DFT results

| Compound | Space group | Case | Functional | Remark | Result |
|---|---|---|---|---|---|
| bare Si(100), with buckled dimers (p(2×2)) | - | C atom (in CH3; bonded to 3 H, and to Si of the surface) of reacted GaMe3 (split into C2H6Ga (on Si) and CH3 (on Si)), coverage 0.85 per nm² | r²SCAN+rVV10 | other products may be lower | C-H bond distance 1.09 Å; r(C_ads–Si_surf) 1.88 Å; height h above the top non-H atom of the adsorbate-free slab 1.5 Å |
| La-doped polar orthorhombic ZrO2 (Pca2₁) with La on 6.25% of cation sites and charge-compensating vacancies on 1.56% of O sites | - | coherently strained (111) film, 0% biaxial, disorder represented by one Zr30La2O63 quasirandom cell, single ferroelectric domain, 1-axis long, 3-axis parallel to the fluorite-referenced polarization | GGA-PBEsol | not checked against measurements | elastic tensor component C11 331 GPa; elastic tensor component C22 344 GPa; elastic tensor component C33 344 GPa; elastic tensor component C23 120 GPa; elastic tensor component C13 108 GPa; elastic tensor component C12 133 GPa |
| SiZr | Cmcm | Si interstitial (Si_i) | RPBE + transition-state theory with r²SCAN vibrations | the same calculation in r2SCAN missed its lab check on diffusion in compounds | log10 of the defect diffusion coefficient along the a axis in cm²/s at 300 °C -13.7 |
| hydroxylated α-cristobalite SiO2(101) (single silanols, 4.9 OH/nm²) | - | Cl atom (in Cl4W; bonded to W; Cl-W 2.29 Å; one of 2 alike) of the adsorbed product of the step O-H* + WCl5 → O-WCl4* + HCl, at a coverage of 0.61/nm² | HSE06 ΔSCF on r²SCAN+rVV10 geometries | its lab check passed, but had no case like this; the product may have lower forms | Cl 2p3/2 core-level binding energy (CLBE, from the surface's pre-adsorption vacuum level, aligned to one measured peak) 204.94 eV |
| Cu2O(100) with 5.6×10¹⁴ cm⁻² bridging OH (copper native oxide model) | - | in-plane cell area 1.43 nm² | r²SCAN+rVV10 | - | slab E_HOMO (vacuum level = 0) -4.16 eV; slab CBM vs. vacuum -3.00 eV |
| a-Si3N4 with 4.3 NH2/nm² and 4.3 NH/nm² | - | reaction RuO4 → RuO4* (in which the surface's Si-N bond parts) at a full inhibitor layer of HCOOH (bound by HCOOH + NH2* → CHO2* + NH3; 4.3 per nm²), less one molecule per cell,, in-plane cell area 1.16 nm² | rev-vdW-DF2//r²SCAN+rVV10 | not checked against measurements; its edge-sharing tetrahedra may be unusually reactive; one patch of a glass that a learned potential made; other bonds change too; the slab has a lower form | energy change of reaction from isolated reactants to adsorbed products 0.63 eV |
| interstitial O in amorphous Ga-Zn oxide (Ga:Zn = 1:1) | - | at a site where it rests at charge 0 as a peroxide ion, with O bonded to Ga at 1.98 Å, Zn at 2.15 Å, and O bonded to Ga at 1.92 Å, Zn at 1.98 Å, Zn at 2.15 Å | HSE06 | a learned potential made the glass; not checked against measurements, and a related check on crystals missed; one site in one model | (2-/0) charge transition level above the VBM 1.65 eV |
| clean Si(001) 2×1 surface, four-dimer cell | - | neutral Sn atom on Si's site, in-plane supercell area 1.18 nm² | RPBE//r²SCAN+rVV10 | r2SCAN+rVV10 missed its lab check | energy of the atom in the sixth layer relative to the ninth layer -0.02 eV |
| wurtzite AlN | P63mc | C on N's site next to a vacancy of Al, charge -1, spin 1/2, about Cs symmetry, nucleus: Al with 4 N at 1.87 to 1.89 Å, 1.87 Å from the atom with the most spin, mean of 2 alike | DD-PBE0 on HSE06 geometries | this charge is never the stable one | e²qQ/h of ²⁷Al -3.57 MHz; spin density integrated over the atom's Voronoi cell 0.000 electrons |
| amorphous oxide of In and Ga in the atomic ratio 1:2 | - | In atom (with a share of the trapped electrons; neighbours O at 2.13, 2.21, 2.27 and 2.57 Å; nearest metal In at 3.15 Å; 2.41 Å from the defect) at interstitial H (charge -1; as a hydroxyl; nearest metals In at 2.4 Å, In at 2.7 Å, In at 2.7 Å, In at 2.8 Å and In at 3.0 Å) | r²SCAN | a learned potential made the glass; it may ionize in a larger cell; metals trap two of the electrons, and in HSE06 such forms are almost never as stable as charge +1; includes a lasting rearrangement of the glass | defect-induced increase in the s-electron population of the atom's sphere 0.22 |
| BOF → BO + F (gas phase) | - | - | ωB97M-V//ωB97X-D3(BJ) | not checked against measurements | BDE at 0 K 6.98 eV |
| SiCl2N(C(CH3)(NCH3))(CH3) adsorbed on Sc/Si-terminated ScSi(010) (axes c < a < b) | - | - | rev-vdW-DF2 | this method missed its lab check | formation energy with respect to gaseous CH4, NH3, SiH4, HCl and H2 -0.43 eV |
| N4Zr3 | Pnma | - | r²SCAN+rVV10//rev-vdW-DF2 | not checked against measurements | formation enthalpy -1.88 eV atom⁻¹ |
| a-InGaZnO4 at a low density of 5.24 g/cm³ | - | O atom (bonded to 1 In and 2 Ga; 3.16 Å from the defect) at an O vacancy (charge 0; the missing O was bonded to 2 In and 2 Zn; nearest metals In at 1.7 Å, Zn at 1.9 Å, In at 2.1 Å, Zn at 2.1 Å and Ga at 3.4 Å) | r²SCAN | not checked against measurements; a learned potential made the glass; with the core hole its sign may differ | initial-state ΔBE(O 1s) vs. the O mean in the defect-free film -0.18 eV; O 1s BE shift (initial state only, same atom, defective minus pristine) -0.19 eV |
| SnS-structured monolayer GeSe | - | biaxial strain ε = -1%, zero polar displacement, lattice fixed to that of the polar phase | HSE06 on r²SCAN+rVV10 geometries | not checked against measurements | total-energy difference E − E(polar) 473.45 meV per 4-atom cell |
| an extra K atom in amorphous CaMgSi2O6 | - | charge +1, mean over cells | PBEsol on r²SCAN geometries | not checked against measurements; a learned potential made the glass | diffusion barrier for 10 Å of travel starting at the global-minimum site 2.12 eV |
| a-HfO2 (6.7 OH/nm²) | - | reaction O-H* + Ru(tmm)(CO)3 → O-Ru(CO)3(tmm·H)* (Ru(tmm)(CO)3 = tricarbonyl(trimethylenemethane)ruthenium) at a full inhibitor layer of butylphosphonic acid (bound by BuPO3H2 + OH* → PC4H10O3* + H2O; 3.3 per nm²), in-plane cell area 1.19 nm² | optB88-vdW//r²SCAN+rVV10 | not checked against measurements; a higher saddle may lie on the way; from a constrained structure, not a true saddle; one patch of a glass that a learned potential made | apparent activation energy relative to the separated reactants 1.86 eV; energy barrier with respect to the adsorbed state 2.63 eV; change in transition-state energy on inhibition, inhibited minus uninhibited, most favourable site on each surface 1.61 eV |
| amorphous oxide of In and Zn in the atomic ratio 1:1 | - | O atom (bonded to 2 In and 1 Zn at 1.93 to 2.13 Å), defect-free, melt-quenched sample 3 | r²SCAN with semicore states | such values missed their lab check; a learned potential made the glass | ¹⁷O C_Q 5.26 MHz |
| gas-phase dissociative electron attachment e⁻ + AsH(NMe2) → AsH⁻ + NMe2 | - | - | PBE0-D3(BJ)//ωB97X-D3(BJ) | not checked against measurements | thermochemical onset at 0 K 1.29 eV |
| amorphous oxide of In and Zn in the atomic ratio 1:3 | - | Zn atom (neighbours O at 1.94, 1.97, 2.03 and 2.24 Å; nearest metal Zn at 2.75 Å; 2.28 Å from the defect) at an O vacancy (charge +1; the missing O was bonded to 2 In and 2 Zn; nearest metals In at 1.8 Å, Zn at 2.3 Å, In at 2.6 Å, Zn at 3.2 Å and Zn at 3.3 Å) | LAK on r²SCAN geometries | a learned potential made the glass; it may ionize in a larger cell; this form is never the stable one in HSE06 | atomic s spin population ρs in the PAW sphere 0.002 electrons; p contribution to the atom's net spin in its projector augmented-wave (PAW) sphere 0.004 electrons; d-orbital spin population in the atom's PAW sphere 0.007 electrons |
| amorphous indium gallium zinc oxide with an atomic ratio of In:Ga:Zn = 2:3:1 | - | 24 In atoms, defect-free, melt-quenched sample 1 | r²SCAN with semicore states | such values missed their lab check, which had only other elements; a learned potential made the glass | site-averaged absolute value of C_Q for ¹¹⁵In (all In sites) 220 MHz; mean abs(C_Q) of ¹¹⁵In (11 sites, In–O CN = 5) 217 MHz; mean abs(C_Q) of ¹¹⁵In (12 sites, In–O CN = 6) 223 MHz |
| BaSb3 | C2/m | r2SCAN structure, axes c < b < a | PBEsol + Boltzmann transport with a constant mean free path | the same calculation in r2SCAN missed its lab check; without dispersion, so weakly bound layers or chains may lie too far apart; the mean Hall coefficient's sign depends on the scattering that is assumed; so anisotropic that a polycrystal's value can lie far from the mean | ordinary RH at 295 K (low-field limit, directional average, negative if electron-like) -28.5 ×10⁻¹⁰ m³/C |
| NHNH on Ru(10-15) | - | - | rev-vdW-DF2 | this method missed its lab check on binding energies | ΔG_ads (harmonic approximation, 200 °C, 10 Pa) -1.83 eV; ΔG_ads (harmonic approximation, 300 °C, 10 Pa) -1.56 eV; ΔG_ads (harmonic approximation, 400 °C, 10 Pa) -1.29 eV |
| an O vacancy holding one H in amorphous Ga-Zn oxide (Ga:Zn = 2:1) | - | mean over sites, Fermi level at the conduction band minimum, against ½O2 and ½H2 | r²SCAN | a learned potential made the glass; not checked against measurements | ΔEf (charge +1) 3.77 eV |
| baddeleyite (O2Zr) | - | O interstitial (O_i), charge +1, spin 1/2, about C1 symmetry, nucleus: O with 1 O at 1.36 Å and 3 Zr at 2.20 to 2.38 Å, 1.36 Å from the atom with the most spin | r²SCAN on HSE06 geometries | this charge is never the stable one; in a test radical the isotropic part was over 25% off the all-electron value | ¹⁷O Fermi contact term -26.5 MHz; axial component of the ¹⁷O hyperfine tensor, (A∥ − A_iso)/2 -33.0 MHz |
| polar Pca2_1 Hf0.5Zr0.5O2(111) slab between the (0001) faces of two ruthenium electrodes shorted together | - | 6 cation planes thick, ordered alloy, hcp Ru strained to fit the film, abrupt single-domain model, polarization counted from cubic fluorite, with La in place of all the outermost cations and 1/2 O removed for each outermost cation at its top interface | LDA on r²SCAN+rVV10 geometries | not checked against measurements | change in mean electron barrier of both interfaces on polarization reversal (Pup − P_down) -0.22 eV; energy per unit area for upward polarization relative to downward -0.18 J/m^2 |
| H* + Co(CH2CHCH2)(CO)3* → CH3CHCH2* + Co(CO)3* on Si-terminated CoSi2(111) | - | - | rev-vdW-DF2 | this method puts whole depositions too far uphill; an adsorbed state has a lower form, perhaps behind a barrier | ΔE of reaction with adsorbates at infinite separation -1.55 eV |
| LaF3(0001) surface | - | reaction La* + 3 F* + 2 Sn(acac)2(g) → La vacancy + LaF(acac)2(g) + 2 SnF(acac)(g) at a top La atom (originally bonded to 9 F), 1.33 nm² slab cell | HSE06-D3(BJ)//r²SCAN+rVV10 | r2SCAN+rVV10 missed its lab check on which materials etch | overall ΔE per removed atom 4.67 eV |
| an isolated pair of neutral Br and I atoms | - | lowest electronic state found, relative to the separate atoms | scalar-relativistic LDA | not checked against measurements | interaction potential at an internuclear distance of 0.7 Å 919.6 eV; interaction potential at an internuclear distance of 0.8 Å 558.0 eV; interaction potential at an internuclear distance of 0.9 Å 347.1 eV; interaction potential at an internuclear distance of 1 Å 224.2 eV; interaction potential at an internuclear distance of 1.1 Å 149.1 eV; interaction potential at an internuclear distance of 1.2 Å 100.4 eV |
| gas-phase dissociative ionization e⁻ + TaF5(NCMe) → TaF4(NCMe) + F⁺ + 2 e⁻ | - | NCMe: acetonitrile | r²SCAN-D4//ωB97X-D3(BJ) | not checked against measurements | thermochemical onset at 0 K 23.83 eV |
| amorphous Al2O3 film between (110)-oriented molybdenum electrodes | - | O atom (bonded to 3 Al at 1.75 to 1.85 Å; 3.2 Å into the amorphous Al2O3 from the electrode's outer plane) in a stack | r²SCAN ΔSCF | atoms' shifts narrowly missed their lab check; one small model of the interface; the stack has a lower, rebuilt form; the shift's zero is unsure by a few tenths of an eV | O 1s peak shift toward higher binding energy from the average position in a-Al2O3 at 3 to 5.5 Å from the metal surface -0.23 eV |
| amorphous Al2O3 with 7.2 OH per nm² | - | reaction [C5H7O2]* + AlMe2(OiPr) → Me* + [C5H7O2]AlMe(OiPr)* (AlMe2(OiPr) = isopropoxodimethylaluminium) at a full inhibitor layer of acetylacetone (enol) (bound by Hacac + OH* → C5H7O2* + H2O; 3.6 per nm²), 1.11 nm² cell | ωB97M-V//r²SCAN+rVV10 | not checked against measurements; a higher saddle may lie on the way; an unconfirmed saddle; one patch of a glass that a learned potential made; the slab has a lower form | apparent activation energy relative to the separated reactants 0.55 eV; energy barrier with respect to the adsorbed state 2.22 eV |